Simulation summary

1. zinc-blende GaP in F-43m, (110) surface, 5.8 Å film: HSE06@PBE electron affinity 4.81 eV [experiment: electron affinity 3.45 eV (single crystal, (110) face, cleaved surface, approximate preliminary value, photoemission)]